Simulation summary

lanthanum palladium platinum silicide (La2PdPtSi2) (Pc) by AM05 (remark: doubtful: it includes the strain energy of another functional's geometry) → LaPdSi–LaPtSi mixing energy (I41md endmembers as reference) -2.421 meV atom⁻¹
lanthanum palladium platinum silicide (La4Pd3PtSi4) (C2) by AM05 (remark: doubtful: it includes the strain energy of another functional's geometry) → LaPdSi–LaPtSi mixing energy (I41md endmembers as reference) -1.659 meV atom⁻¹